When I1 Na1 Ni1 O6 in P312 is calculated with r2SCAN, the isochoric specific heat at 298 K is 0.524 J/(g K).